DFT results

Calculations on the surface step RhCl(PF₃)₂* + Al* → Rh(PF₃)₂* + AlCl* on an Rh(211) slab carrying 5.6 preadsorbed Al atoms per nm² (simulation cell of 1.78 nm² in the surface plane) with rev-vdW-DF2 (remark: this method missed its lab check on clean surfaces' barriers; an adsorbed state may be short-lived; it may split as it lands) yield an E_a relative to separately adsorbed reactants of 0.00 eV.